DFT results

* CeHf₃Si₄ in Pm, uniaxially strained by +1% along [100], zero transverse strain: DFT (r2SCAN) energy relative to the unstrained structure 1.386 meV/atom, uniaxial stress σ (positive in tension) 2.560 GPa
* LaB₆ in Pm-3m, +3% (001) biaxial strain: PET-OMat-S (machine-learned potential) energy relative to the unstrained structure 26.53 meV/atom, half-trace of the in-plane stress tensor (compression negative) 13.10 GPa
* In4PAs3 in P-43m, +0.8% uniaxial strain along [111]: DFT (PBEsol) energy relative to the unstrained structure 0.415 meV/atom, uniaxial stress σ (positive in tension) 0.672 GPa
* Cu₂ScAlO₄ in C2/m, -0.5% strain applied along the [010] axis: DFT (PBEsol) energy relative to the unstrained structure 0.224 meV/atom, uniaxial stress σ (positive in tension) -1.030 GPa
* BN in F-43m, +3% uniaxial strain along [111], other dimensions held: DFT (PBEsol) energy relative to the unstrained structure 14.54 meV/atom, uniaxial stress σ (positive in tension) 27.05 GPa
* H4MgZnO4 in C2/m, -0.75% uniaxial strain along [010]: PBE+D3(BJ) energy relative to the unstrained structure 0.192 meV/atom, uniaxial stress σ (positive in tension) -1.018 GPa
* MgCdGa4O8 in F-43m, +1% biaxial strain in the (001) plane: DFT-LDA energy relative to the unstrained structure 1.163 meV/atom, half-trace of the in-plane stress tensor (compression negative) 1.701 GPa
* hcp Rh in P6₃/mmc, uniaxially strained by +1% along [0001], zero transverse strain: GFN1-xTB (tight binding) energy relative to the unstrained structure 1.339 meV/atom, uniaxial stress σ (positive in tension) 2.388 GPa
* anti-ReO3 Cu₃N, -1.2% strain applied along the [001] axis: AM05 energy relative to the unstrained structure 1.540 meV/atom, uniaxial stress σ (positive in tension) -3.215 GPa
* theta-Al₂O₃, +4.5% strain applied along the [010] axis: PET-OMAD-S+D3(BJ) (machine-learned potential) energy relative to the unstrained structure 18.68 meV/atom, uniaxial stress σ (positive in tension) 13.66 GPa
* ordered In₀.₆Al₀.₄P in R3m, ε_biax = +2.4% in the (0001) plane, all other strains zero: GFN1-xTB (tight binding) energy relative to the unstrained structure 13.00 meV/atom, half-trace of the in-plane stress tensor (compression negative) 3.394 GPa
* Th3Si2 in P4/mbm, +2% biaxial strain in the (100) plane, other dimensions held: SevenNet-l3i5 (machine-learned potential) energy relative to the unstrained structure 11.97 meV/atom, half-trace of the in-plane stress tensor (compression negative) 3.588 GPa
* cubic BaTiO₃, uniaxially strained by +2% along [001], zero transverse strain: PET-MAD-S 1.6+D3(BJ) (machine-learned potential) energy relative to the unstrained structure 4.565 meV/atom, uniaxial stress σ (positive in tension) 5.638 GPa
* CoPd in P3m1, -1% (11-20) biaxial strain: SevenNet-0 (machine-learned potential) energy relative to the unstrained structure 2.009 meV/atom, half-trace of the in-plane stress tensor (compression negative) -2.378 GPa
* Ti₄AlN₃ MAX phase, +1% (0001) biaxial strain: DFT (PBEsol) energy relative to the unstrained structure 3.158 meV/atom, half-trace of the in-plane stress tensor (compression negative) 4.651 GPa
* CsKO in F-43m, +1.6% (111) biaxial strain: MACE-MPA-0 (machine-learned potential) energy relative to the unstrained structure -0.482 meV/atom, half-trace of the in-plane stress tensor (compression negative) -0.088 GPa